First-principles data

Task: estimate the r²SCAN ΔSCF result for a Hf atom (bonded to 6 O at 2.02 to 2.22 Å and 1 N at 2.59 Å; bonded to the added O; 2.6 Å into the monoclinic HfO2(010) from the electrode's outer plane) at interstitial O (2.1 Å into the monoclinic HfO2(010) from the electrode's outer plane) in a stack of monoclinic HfO2(010) between TiN(001) electrodes (remark: atoms' shifts narrowly missed their lab check; one small model of the interface; the stack has a lower, rebuilt form; includes a wider rearrangement of the stack; atoms move off their sites; a final state screened by an electron from the metal, up to 1 eV under the poorly screened one; the oxide's binding energies are probably too high).
Answer: difference of the Hf 4f binding energy from that of gaseous HfF4 (the solid's counted from the Fermi level, and the gas's from the vacuum level) -8.05 eV